First-principles data

When tellurium-site selenium in trirutile Fe₂TeO₆ (1 in 4) is calculated with PBE (remark: not the ground state), the substitutional energy is 1.8 eV.